Simulation summary

We ran rev-vdW-DF2 on the band of the Si-O stretch of OH bonded to Si (the higher in wavenumber of 2 such; one mode per cell) at the reacting site after the step O-H* + Hf(MeCp)2Me(OMe) → O-Hf(MeCp)Me(OMe)* + MeCpH on OH-terminated α-cristobalite SiO₂(101) with 4.9 single Si-OH groups per nm² (1.6 nm² cell) (remark: such values missed their lab check in r2SCAN+rVV10; the product may have lower forms) and found that its harmonic frequency is 928 cm⁻¹.